Computed values

[r2SCAN-L] Al7PAs5Sb (R3m) (remark: doubtful: it includes the strain energy of another functional's geometry): formation enthalpy = -0.5 eV atom⁻¹